First-principles data

formula  system  functional  remark  defect formation energy with the hydrogen-passivated site as the starting structure, charge -1 [eV]
O dangling bond (backed by one Si) near the interface of SiO2 on Si(001) under 1.5% biaxial compression  5.4 Å into the amorphous SiO2 from interface 1, Fermi level at the VBM of Si, against H2 molecules  HSE06  one site in one model; a nearby site is lower; a lower state of another sort isn't counted; not checked against measurements  2.96